Crystal; System; Method; Remark; Result
free-standing (100) slab of antipolar orthorhombic (Pbca) Hf0.5Zr0.5O2 with 6 cation layers; Miller indices referred to a 10.0 × 5.2 × 5.1 Å cell, alternating Hf and Zr planes, 2 HF adsorbed per 27 Å² cell on each surface; r2SCAN+rVV10; not checked against measurements; "layer-averaged bond length for cation layer 1 (layer 1 outermost, both faces averaged) 2.110 Å; layer-averaged bond length for cation layer 2 (layer 1 outermost, both faces averaged) 2.142 Å; layer-averaged bond length for cation layer 3 (layer 1 outermost, both faces averaged) 2.141 Å"
a free-standing (111) film of 10 cation layers cut from polar orthorhombic (Pca21) HfO2; polar axis c, with 4 H2O taken up on each face and 1 × (H⁺ taken off on the positive face and H⁺ added on the negative face) per 45 Å² cell; r2SCAN+rVV10; not checked against measurements; "mean nearest-neighbor cation–anion distance in cation layer 1 from the polarization's positive face 2.137 Å; mean nearest-neighbor cation–anion distance in cation layer 2 from the polarization's positive face 2.130 Å; mean nearest-neighbor cation–anion distance in cation layer 3 from the polarization's positive face 2.131 Å; mean nearest-neighbor cation–anion distance in cation layer 4 from the polarization's positive face 2.131 Å; mean nearest-neighbor cation–anion distance in cation layer 5 from the polarization's positive face 2.131 Å; mean nearest-neighbor cation–anion distance in cation layer 6 from the polarization's positive face 2.131 Å"
freestanding GaN thin film with (110) surfaces and 10 cation layers derived from the Fm-3m rocksalt structure; 2×2 in-plane cell, uptake of 3 H2O per face per 50 Å²; r2SCAN+rVV10; "not checked against measurements; the film's outer layers changed phase"; "layer-averaged bond length for cation layer 1 (layer 1 outermost, both faces averaged) 1.921 Å; layer-averaged bond length for cation layer 2 (layer 1 outermost, both faces averaged) 1.962 Å; layer-averaged bond length for cation layer 3 (layer 1 outermost, both faces averaged) 2.087 Å; layer-averaged bond length for cation layer 4 (layer 1 outermost, both faces averaged) 2.094 Å; layer-averaged bond length for cation layer 5 (layer 1 outermost, both faces averaged) 2.107 Å"